Simulation summary

gas-phase reaction Ca(dmap)2 + H2O → Ca(OH)(dmap) + Hdmap, dmap: 1-dimethylamino-2-propoxo by r2SCAN-D4//PBE0-D3(BJ) (remark: not checked against measurements) -> molar enthalpy of reaction, Δ_rH_m, at 298 K 47.3 kJ/mol
reaction SnH(SiH3)(g) + e⁻ → SnH(g) + SiH3⁻(g) by PBE0-D3(BJ)//ωB97X-D3(BJ) (remark: not checked against measurements) -> 0 K thermochemical threshold energy 0.85 eV
InGaZnO4 in P2/m, no. 10, F interstitial, Ga and Zn ordered in rows, charge +2, spin 3/2, about Cs symmetry, nucleus: O with 2 Ga at 1.82 to 2.10 Å and 2 Zn at 2.14 to 2.17 Å, 2.32 Å from the atom with the most spin by hybrid DFT (HSE06) -> isotropic hyperfine parameter a for ¹⁷O -11.7 MHz, oxygen-17 anisotropic hyperfine constant b, defined by A∥ = a + 2b -17.8 MHz, oxygen-17 quadrupole coupling constant (QCC) -4.31 MHz, η 0.89, Voronoi spin population of the atom 0.323 electrons, integrated s spin density inside the atomic PAW sphere 0.007 electrons
amorphous SiO2 with 4.1 OH per nm², reaction O-[C3H9Si]* + MoO2Cl2 → O-MoOCl2(O[C3H9Si])* at a full inhibitor layer of (diethylamino)trimethylsilane (bound by SiMe3(NEt2) + H* → SiC3H9* + C4H11N; 2.8 per nm²), 1.45 nm² cell, gas at 10 Pa by transition-state theory on ωB97M-V//r2SCAN+rVV10 (remark: not checked against measurements; one patch of a glass that a learned potential made; the product can fall back, so it assumes a further step that takes 1 s; the slab has a lower form; with estimated vibrations) -> log10 of the net turnover frequency in s⁻¹ at 250 °C, neglecting competing reactions -12.9, log10 of the net turnover frequency in s⁻¹ at 400 °C, neglecting competing reactions -13.3, log10 of the net turnover frequency in s⁻¹ at 550 °C, neglecting competing reactions -13.5
a-InZnO (In:Zn = 1:5), Zn atom (bonded to 5 O at 1.94 to 2.41 Å), quenched structure 2, no defects by LAK on r2SCAN geometries (remark: such values missed their lab check; a learned potential made the glass; the sign means little, as η is near 1) -> C_Q(⁶⁷Zn) 22.9 MHz
Si in Fd-3m, no. 227, ordered alloy with bismuth at a site fraction x = 1/16 on the silicon sublattice, F-43m Si15Bi cell, zero net charge, (111)[11-2] shear deformation with all other strains free to relax by DFT (r2SCAN) -> normal strain ε_n across the shear plane at γ = 21% 0.7 %, normal strain ε_n across the shear plane at γ = 24.5% 0.6 %, normal strain ε_n across the shear plane at γ = 28% 0.3 %, normal strain ε_n across the shear plane at γ = 31.5% 0.0 %, normal strain ε_n across the shear plane at γ = 35% -0.3 %, normal strain ε_n across the shear plane at γ = 38.5% -0.7 %
perovskite-phase BaTiO3 with 1 magnesium and 2 tantalum co-substituted for titanium in every 8 formula units, lowest-energy config. found, zero-stress cell, s.g. Cm, pc axes a ≤ b ≤ c, monodomain, const. strain, 0 K by DFT (LDA) (remark: the same calculation in r2SCAN+rVV10 missed its lab check; the cell is polar, so this may be a frozen ferroelectric's response) -> large-signal ε_r (E ∥ c, ±1 MV/cm) 59.8, field-induced polarisation along c at 1 MV/cm, stiffer sense 4.91 μC/cm2, electrostatic energy density stored under a c-axis field of 1 MV/cm in the stiffer sense 2.38 J/cm³, induced dipole moment per unit volume at 1 MV/cm along +c or −c, whichever is dielectrically softer 5.51 μC/cm2, U_stored (E = 1 MV/cm, E ∥ c, softer polarity) 2.76 J/cm³
GaAs (F-43m) with Ge on 6.25% of the Ga sites (1.4×10²¹ cm⁻³), periodic array of neutral dopants, at the undoped r2SCAN lattice, no spin-orbit coupling by DFT (r2SCAN) (remark: the same calculation in HSE06 missed its lab check) -> computed bandgap shift upon doping, measured between the host-like band edges -0.186 eV
rutile SnO2, defect pair of Al on the Sn site and a vacancy on the O sublattice, charge +2, spin 1/2, about Cs symmetry, nucleus: O with 1 Al at 1.91 Å and 2 Sn at 2.12 to 2.13 Å, 2.63 Å from the atom with the most spin, mean of 2 alike by DD-PBE0 on HSE06 geometries -> isotropic hyperfine parameter a for ¹⁷O -9.31 MHz, oxygen-17 anisotropic hyperfine constant b, defined by A∥ = a + 2b -9.39 MHz, oxygen-17 quadrupole coupling constant (QCC) 5.68 MHz, Voronoi spin population of the atom 0.052 electrons
gas-phase electron-impact dissociative ionization e + HfHCl → HfH⁺ + Cl + 2e by PBE0-D3(BJ)//ωB97X-D3(BJ) (remark: not checked against measurements) -> 0 K thermochemical threshold energy 12.00 eV
HF + SiCl(OH)(OSiH3)2 reaction yielding HCl + SiF(OH)(OSiH3)2 in water, undissociated solutes at 1 mol L⁻¹ in pure water, no explicit solvent molecules by LC-ωPBE-D3(BJ)/SMD//B3LYP-D4 (remark: checked against only a few measurements; the continuum hydrates HF too weakly) -> ΔG_rxn at 25 °C -40.5 kJ/mol
Si-N bond-breaking reaction in wet etching of silicon nitride by aqueous HF plus H3O⁺ (cluster model SiF3-NH2), associative reaction path, 1 M etchant as a preformed complex, 3 added explicit waters by B3LYP-D4/C-PCM (remark: this method missed its lab check; ωB97M-V's Si-N barriers are far below those from measured etch rates) -> free energy difference at 25 °C between the two points that fix the ωB97M-V barrier (upper minus lower) 79.4 kJ/mol
vapor-phase conversion of Mo(CO)5 into MoH(CH3)(CO)5 via CH4 oxidative addition by PBE0-D3(BJ)//ωB97X-D3(BJ) (remark: the same calculation in ωB97M-V missed its lab check on transition metals' reaction enthalpies) -> H(products) − H(reactants) at 298 K 88.1 kJ/mol
single O_Rh defect on a site 0.7 Å under the stepped (211) surface of Rh, structural relaxation displaces oxygen from the site by r2SCAN+rVV10 on rescaled rev-vdW-DF2 geometries (remark: the same calculation in rev-vdW-DF2 missed its lab check on pure metals; the slab may have a lower magnetic state; metastable, as the impurity lies lower away from the site) -> O-for-Rh substitutional energy with μ(O) = E(H2O, gas) − E(H2, gas) and μ(Rh) = E(solid Rh) per atom 1.82 eV, segregation energy relative to the equivalent site 4.5 Å below the surface (negative if this site is favored) -1.81 eV
pair of neutral C and Ti atoms in vacuum, most stable electronic state found, E = 0 for the dissociated atoms by scalar-relativistic PBE0 (remark: not checked against measurements) -> interaction energy at a separation of 0.1 Å 9692.3 eV, interaction energy at a separation of 0.125 Å 6802.9 eV, interaction energy at a separation of 0.15 Å 5014.7 eV, interaction energy at a separation of 0.2 Å 2952.0 eV, interaction energy at a separation of 0.25 Å 1849.7 eV, interaction energy at a separation of 0.3 Å 1219.1 eV
aqueous Ge-Si oxidation by CH3CO3H (SiGe cluster model: GeH(SiH3)2-SiH3), concerted oxidation with 3 additional explicit waters, etchant concentration 1 mol L⁻¹ by ωB97M-V/C-PCM//B3LYP-D4 (remark: this method missed its lab check) -> ΔG(separated reactants → reactant complex) at 25 °C 33.4 kJ/mol, Gibbs energy of the transition state relative to the separated reactants (Ge-O forms, Si-O forms, Ge-Si breaks, O-O breaks and H transfer, 25 °C) 130.8 kJ/mol, G_rel of the product complex (25 °C, reference: infinitely separated reactants) -382.1 kJ/mol
Ruddlesden-Popper Sr2TiO4 with 2 Ba for Sr in 4 formula units, lowest arrangement found, stress-free, space group Pmma by r2SCAN+rVV10 (remark: not checked against measurements) -> CN_eff(Ba) 8.9, maximum atomic displacement of Ba relative to its ideal position 0.06 Å, mean titanium–ligand distance 1.962 Å, minimum bond length around Ti 1.950 Å, CN_eff(Ti) 6, maximum atomic displacement of Ti relative to its ideal position 0.08 Å
Co at the Σ5 (310)/[001] symmetric tilt GB in body-centred cubic Nb, A = 0.86 nm² per solute by DFT (r2SCAN) (remark: only its sign was checked against measurements; the two sides sheared, so it depends on the coverage) -> solute-induced change in the work of separation per solute atom in the Rice-Wang model, solute staying where cleavage leaves it (negative = embrittling) 0.95 eV, change in work of separation per unit area (solute left in its as-cleaved position) 0.18 J m⁻²
HNMe2 adsorbed on a free monolayer of h-BN, undissociated, 0.74 molecules/nm² by r2SCAN+rVV10 -> shortest nonbonded N···B distance between adsorbate N and surface B 2.84 Å
cubic SrTiO3, Al on the Sr site by DFT (r2SCAN) -> net atomic charge of Al from Bader analysis, defect charge state +1 2.57 e
MoOI2 on Si-terminated hexagonal MoSi2(10-11) by r2SCAN+rVV10//rev-vdW-DF2 (remark: the same calculation in rev-vdW-DF2 missed its lab check on binding energies) -> harmonic ΔG_ads at 200 °C, 10 Pa -3.14 eV, harmonic ΔG_ads at 300 °C, 10 Pa -2.83 eV, harmonic ΔG_ads at 400 °C, 10 Pa -2.52 eV
CH2 adsorbed on bare cubic TaN(100), distorted, coverage 0.65 per nm², intact by rev-vdW-DF2 (remark: the thin slab distorts; the surface is metastable, as it has a lower form) -> shortest bond from adsorbate C to surface Ta 2.23 Å
V2IrB2 in Pnnm, no. 58, structure optimized with r2SCAN, axes chosen so that b > a > c by PBEsol + Boltzmann transport with a constant relaxation time (remark: the same calculation in r2SCAN missed its lab check on Hall coefficients for a constant mean free path; a component's sign depends on the scattering that is assumed; so anisotropic that a polycrystal's value can lie far from the mean) -> ordinary Hall coefficient R_0 at 295 K in a weak field parallel to a (negative for electron-like carriers) -2.30 ×10⁻¹⁰ m³/C, normal Hall coefficient at 295 K (low field along b, negative for n-type conduction) -0.504 ×10⁻¹⁰ m³/C, low-field ordinary Hall coefficient R_H at 295 K for B ∥ c -0.805 ×10⁻¹⁰ m³/C, direction-averaged initial slope dρ_H/dB of the ordinary Hall resistivity at 295 K (negative if electron-like) -1.20 ×10⁻¹⁰ m³/C
(-111)-oriented monoclinic ZrO2 after surface hydroxylation (4.5 × 10¹⁴ OH/cm² in bridging sites), surface Zr atom (bonded to 6 O, and to Cl of the adsorbate; 1.6 Å below the adsorbate-free surface's top heavy atom) beside intact adsorbed SiMe3Cl, θ = 0.75 nm⁻² by HSE06 ΔSCF on r2SCAN+rVV10 geometries (remark: its lab check passed, but had no case like this; at best metastable, as a reacted form is lower; less sure for a transition metal in a compound) -> XPS chemical shift of Zr 3d5/2 from the substrate component -0.20 eV